DFT results

Q: What does r2SCAN meta-GGA give for tetragonal MnZn2CuS4 (#121)?
A: The rms displacement at 298 K (Cu, c) is 0.106 Å, the rms displacement at 298 K (Cu, perpendicular to c) is 0.125 Å, the rms displacement at 298 K (Zn, c) is 0.111 Å, the rms displacement at 298 K (Zn, perpendicular to c) is 0.114 Å, the rms displacement at 298 K (Mn, c) is 0.099 Å and the rms displacement at 298 K (Mn, perpendicular to c) is 0.113 Å.

Q: What does r2SCAN meta-GGA give for monoclinic TlVO2(SO4)·3H2O (#4)?
A: The rms displacement at 298 K (O, a) is 0.125 Å, the rms displacement at 298 K (O, b) is 0.139 Å and the rms displacement at 298 K (O, c) is 0.140 Å.

Task: estimate the r2SCAN meta-GGA result for rhombohedral Ag6SbAsS6 (#146).
Answer: rms displacement at 298 K (S, c) 0.176 Å and rms displacement at 298 K (S, perpendicular to c) 0.141 Å

Task: estimate the r2SCAN+U result for rhombohedral IrFeMg2O6 (#146).
Answer: rms displacement at 298 K (O, c) 0.075 Å and rms displacement at 298 K (O, perpendicular to c) 0.070 Å

Task: estimate the r2SCAN meta-GGA result for NaGe3P3 (Pmc21).
Answer: rms displacement at 298 K (Na, a) 0.158 Å, rms displacement at 298 K (Na, b) 0.143 Å, rms displacement at 298 K (Na, c) 0.168 Å, rms displacement at 298 K (Ge, a) 0.092 Å, rms displacement at 298 K (Ge, b) 0.111 Å and rms displacement at 298 K (Ge, c) 0.099 Å

Q: What does r2SCAN meta-GGA give for tetragonal VPdO4 (#109)?
A: The rms displacement at 298 K (Pd, c) is 0.049 Å, the rms displacement at 298 K (Pd, perpendicular to c) is 0.051 Å, the rms displacement at 298 K (V, c) is 0.062 Å, the rms displacement at 298 K (V, perpendicular to c) is 0.090 Å, the rms displacement at 298 K (O, c) is 0.064 Å and the rms displacement at 298 K (O, perpendicular to c) is 0.076 Å.

Task: estimate the r2SCAN meta-GGA result for triclinic GaPSeS3 (#1).
Answer: rms displacement at 298 K (Ga, a) 0.104 Å, rms displacement at 298 K (Ga, b) 0.106 Å, rms displacement at 298 K (Ga, c) 0.104 Å, rms displacement at 298 K (P, a) 0.095 Å, rms displacement at 298 K (P, b) 0.098 Å and rms displacement at 298 K (P, c) 0.093 Å

Q: What does r2SCAN+rVV10 give for monoclinic Mg2P2Se6 (#12)?
A: The rms displacement at 298 K (Se, a) is 0.104 Å, the rms displacement at 298 K (Se, b) is 0.105 Å and the rms displacement at 298 K (Se, c) is 0.120 Å.

Task: estimate the r2SCAN+rVV10 result for orthorhombic NH4F·NH3 (#29).
Answer: rms displacement at 298 K (F, a) 0.176 Å, rms displacement at 298 K (F, b) 0.189 Å and rms displacement at 298 K (F, c) 0.171 Å

Q: What does r2SCAN meta-GGA give for triclinic Ga2MnSeS3 (#1)?
A: The rms displacement at 298 K (Se, a) is 0.101 Å, the rms displacement at 298 K (Se, b) is 0.104 Å, the rms displacement at 298 K (Se, c) is 0.111 Å, the rms displacement at 298 K (S, a) is 0.105 Å, the rms displacement at 298 K (S, b) is 0.104 Å and the rms displacement at 298 K (S, c) is 0.100 Å.

Task: estimate the r2SCAN+rVV10 result for monoclinic MnSe2O8 (#12).
Answer: rms displacement at 298 K (Mn, a) 0.123 Å, rms displacement at 298 K (Mn, b) 0.134 Å, rms displacement at 298 K (Mn, c) 0.078 Å, rms displacement at 298 K (Se, a) 0.118 Å, rms displacement at 298 K (Se, b) 0.134 Å and rms displacement at 298 K (Se, c) 0.087 Å

Task: estimate the r2SCAN meta-GGA result for monoclinic Mg2Si2As3P (#5).
Answer: rms displacement at 298 K (Mg, a) 0.120 Å, rms displacement at 298 K (Mg, b) 0.106 Å, rms displacement at 298 K (Mg, c) 0.105 Å, rms displacement at 298 K (Si, a) 0.085 Å, rms displacement at 298 K (Si, b) 0.087 Å and rms displacement at 298 K (Si, c) 0.087 Å

Q: What does r2SCAN+U give for triclinic MoInMg2O6 (#1)?
A: The rms displacement at 298 K (Mg, a) is 0.071 Å, the rms displacement at 298 K (Mg, b) is 0.072 Å, the rms displacement at 298 K (Mg, c) is 0.076 Å, the rms displacement at 298 K (In, a) is 0.062 Å, the rms displacement at 298 K (In, b) is 0.064 Å and the rms displacement at 298 K (In, c) is 0.068 Å.

Q: What does r2SCAN meta-GGA give for trigonal NiNaIO6 (#149)?
A: The rms displacement at 298 K (O, c) is 0.096 Å and the rms displacement at 298 K (O, perpendicular to c) is 0.081 Å.

Q: What does r2SCAN meta-GGA give for monoclinic BiTlP2S6 (#4)?
A: The rms displacement at 298 K (Tl, a) is 0.188 Å, the rms displacement at 298 K (Tl, b) is 0.195 Å, the rms displacement at 298 K (Tl, c) is 0.187 Å, the rms displacement at 298 K (Bi, a) is 0.144 Å, the rms displacement at 298 K (Bi, b) is 0.137 Å and the rms displacement at 298 K (Bi, c) is 0.153 Å.

Q: What does r2SCAN+rVV10 give for monoclinic Al2ZnTe2Se2 (#5)?
A: The rms displacement at 298 K (Te, a) is 0.102 Å, the rms displacement at 298 K (Te, b) is 0.107 Å, the rms displacement at 298 K (Te, c) is 0.100 Å, the rms displacement at 298 K (Se, a) is 0.098 Å, the rms displacement at 298 K (Se, b) is 0.104 Å and the rms displacement at 298 K (Se, c) is 0.107 Å.